Calculated properties

compound & space group & method & theoretical minimum vertical band gap [eV] \\
\hline
trigonal Al₂BiYO₆ & No. 164 & HSE06@PBE & 3.727 \\